Simulation summary

crystal; functional; remark; E_f [reference phases: Ru(s), CH4(g), H2(g)] [eV]
adsorbed Ru(CH3) on Ru(0001); RPBE//rev-vdW-DF2; the same calculation in rev-vdW-DF2 missed its lab check; 1.55